HfTaMo2O8 (hafnium tantalum molybdenum oxide) (C2/m, monoclinic) by PBEsol -> net magnetic moment 0.42 μB per atom